With HSE06, we obtain for As≡C3 in place of •Si≡C3 near the {0001} 4H-SiC–SiO2 interface (0.8 Å inside 4H-SiC from interface 1, SiO2/4H-SiC on the (0001) Si face) (remark: one site in one model; one charge is only metastable; this method missed its lab check) a transition level above valence band of 4H-SiC (+2/+1) of -0.38 eV.